Computed values

| Formula | Case | Functional | Remark | Result |
|---|---|---|---|---|
| fcc Al(111) / Si-terminated fluorite CoSi2(111) junction | listed from the bottom up, matched at 7:4 surface cells, strained by up to 0.3%, each crystal's close-packed rows turned from the last one's by 19° | r²SCAN | this method missed its lab check; an idealized interface | W_ad (CoSi2 on Al) 1.94 J m⁻² |
| the bcc Mo(001) / bcc W(001) junction | listed from the bottom up, strained by up to 0.3%, close-packed rows parallel | RPBE | the same calculation in r2SCAN missed its lab check; an idealized interface | W_ad (W on Mo) 6.67 J m⁻² |
| structure with 7 atomic layers of bcc molybdenum (110) sandwiched between fcc rhodium (111) leads | listed from the bottom up, matched at 6:5:6 surface cells, strained by up to 3%, each crystal's close-packed rows turned from the last one's by 19° then 19°, the two leads twinned | RPBE | the same calculation in r2SCAN missed its lab check; an idealized interface | work of adhesion between the molybdenum and the upper rhodium 4.11 J m⁻² |
| the hcp Ru(0001) / 4 atomic planes of CsCl-type RuAl(110) / hcp Ru(0001) junction | listed from the bottom up, matched at 15:8:15 surface cells, strained by up to 2.6%, close-packed rows parallel | RPBE | the same calculation in r2SCAN missed its lab check; an idealized interface | work of adhesion W_ad of the interface between RuAl and the top Ru layer 3.92 J m⁻² |
| the coincidence interface of Si-terminated CoSi2(111) with Al-terminated α-Al2O3(0001) | matched at 7:4 surface cells, rotated by 19.1°, Al2O3 strained by 4.5% and 4.5% | GGA-PBEsol | the same calculation in r2SCAN missed its lab check; an idealized interface; the partner is strained, as a thick film wouldn't be | W_ad 0.73 J m⁻² |
| structure with 4 atomic layers of bcc niobium (110) sandwiched between fcc copper (111) leads | listed from the bottom up, matched at 14:10:14 surface cells, strained by up to 2.1%, each crystal's close-packed rows turned from the last one's by 9° then 9°, the two leads aligned | r²SCAN | this method missed its lab check; an idealized interface | work of adhesion between the niobium and the upper copper 3.23 J m⁻² |
| stack of hcp ruthenium (0001) topped by bcc molybdenum (110) | the lowest in energy of 3 small samples, listed from the bottom up, matched at 15:14 surface cells, strained by up to 1.4%, each crystal's close-packed rows turned from the last one's by 11°, with about 50% of the atoms exchanged at random between the two interfacial planes | GGA-PBEsol | the same calculation in r2SCAN missed its lab check; the mixing is imposed, and needn't be stable | W_ad (Mo on Ru, demixing energy included) 5.15 J m⁻² |
| the coincidence interface of Rh(111) with N-terminated WC-type TaN(0001) | matched at 16:13 surface cells, rotated by 13.9°, TaN strained by 1.5% and 1.5% | r²SCAN | this method missed its lab check; an idealized interface; the parted face is only metastable | W_ad 2.57 J m⁻² |